{"compound": "dissociation of adsorbed CH3C(CH)N into adsorbed CH2C(CH)N and H on Mo(111)", "method": "harmonic transition-state theory on RPBE//rev-vdW-DF2", "200 °C forward rate constant, log10(k/s⁻¹)": 2.5, "300 °C forward rate constant, log10(k/s⁻¹)": 4.3, "400 °C forward rate constant, log10(k/s⁻¹)": 5.5, "log10 of the reverse rate coefficient in s⁻¹ per surface site at 300 °C, for unit coverages of the reacting species": 6.1}
{"compound": "splitting of surface-bound Ru(CH2C(CH)CH2)(CO)3 into surface-bound Ru(CO)3 and CH2C(CH)CH2 on ruthenium(10-15)", "method": "harmonic transition-state theory on optB88-vdW//rev-vdW-DF2", "remark": "the same calculation in rev-vdW-DF2 missed its lab check on barriers; the barrier may be too low, as DFT didn't follow the whole path", "200 °C forward rate constant, log10(k/s⁻¹)": 8.2, "300 °C forward rate constant, log10(k/s⁻¹)": 9.0, "400 °C forward rate constant, log10(k/s⁻¹)": 9.5, "log10 of the reverse rate coefficient in s⁻¹ per surface site at 300 °C, for unit coverages of the reacting species": 4.7}